According to r2SCAN, Ba$_{2}$In$_{3}$Sn (Cm) has an interband ε2 (3 eV) of 17 and an interband ε2 (5 eV) of 4.4.
According to r2SCAN, Mg6GaAl2 (C2/c) has an interband ε2 (0.5 eV) of 171, an interband ε2 (0.75 eV) of 124, an interband ε2 (1 eV) of 86, an interband ε2 (1.25 eV) of 55, an interband ε2 (1.5 eV) of 40 and an interband ε2 (2 eV) of 20.
According to r2SCAN, AsC$_{2}$Hf$_{4}$Te (P-6m2) has an interband ε2 (3 eV) of 9.2 and an interband ε2 (5 eV) of 10.
According to r2SCAN, Zr2NiPtCu2In2 (P-4m2) has an interband ε2 (0.5 eV) of 6.7, an interband ε2 (0.75 eV) of 21, an interband ε2 (1 eV) of 42, an interband ε2 (1.25 eV) of 31, an interband ε2 (1.5 eV) of 25 and an interband ε2 (2 eV) of 15.
At the r2SCAN level, MgTa2Ru3 (P4/mmm) shows an interband ε2 (0.5 eV) of 37, an interband ε2 (0.75 eV) of 27, an interband ε2 (1 eV) of 27, an interband ε2 (1.25 eV) of 26, an interband ε2 (1.5 eV) of 24 and an interband ε2 (2 eV) of 26.
At the r2SCAN level, B$_{2}$CoFe$_{4}$P (I4/mcm) shows an interband ε2 (0.5 eV) of 60, an interband ε2 (0.75 eV) of 57, an interband ε2 (1 eV) of 37, an interband ε2 (1.25 eV) of 26, an interband ε2 (1.5 eV) of 21 and an interband ε2 (2 eV) of 18.
According to r2SCAN, Sc6CP2S3 (C2/m) has an interband ε2 (3 eV) of 8.6 and an interband ε2 (5 eV) of 7.6.
According to r2SCAN, Pt2Al (Pnma) has an interband ε2 (0.5 eV) of 54, an interband ε2 (0.75 eV) of 47, an interband ε2 (1 eV) of 33, an interband ε2 (1.25 eV) of 33, an interband ε2 (1.5 eV) of 32 and an interband ε2 (2 eV) of 22.
At the r2SCAN level, As$_{3}$NSe$_{4}$Y$_{8}$ (R-3m) shows an interband ε2 (0.5 eV) of 24, an interband ε2 (0.75 eV) of 11, an interband ε2 (1 eV) of 8.8, an interband ε2 (1.25 eV) of 5.3, an interband ε2 (1.5 eV) of 4.1 and an interband ε2 (2 eV) of 2.1.
According to r2SCAN, Ga$_{16}$Ir$_{3}$Y$_{4}$ (P4/mmm) has an interband ε2 (0.5 eV) of 27, an interband ε2 (0.75 eV) of 22, an interband ε2 (1 eV) of 26, an interband ε2 (1.25 eV) of 30, an interband ε2 (1.5 eV) of 34 and an interband ε2 (2 eV) of 30.
According to r2SCAN, CoMgZn$_{12}$ (C2/m) has an interband ε2 (3 eV) of 21 and an interband ε2 (5 eV) of 3.5.
At the r2SCAN level, AlAu$_{3}$Pd (C2/m) shows an interband ε2 (0.5 eV) of 135, an interband ε2 (0.75 eV) of 77, an interband ε2 (1 eV) of 40, an interband ε2 (1.25 eV) of 25, an interband ε2 (1.5 eV) of 16 and an interband ε2 (2 eV) of 11.
According to r²SCAN+rVV10, InGa5As4 (R3m) has an interband ε2 (3 eV) of 13 and an interband ε2 (5 eV) of 13.
At the r2SCAN level, AlLaY (I4mm) shows an interband ε2 (3 eV) of 12 and an interband ε2 (5 eV) of 5.9.
At the r2SCAN level, AgAuNb (P4/nmm) shows an interband ε2 (3 eV) of 13 and an interband ε2 (5 eV) of 6.9.
At the r2SCAN level, Mg4NiCu (P6222) shows an interband ε2 (3 eV) of 8.0 and an interband ε2 (5 eV) of 2.6.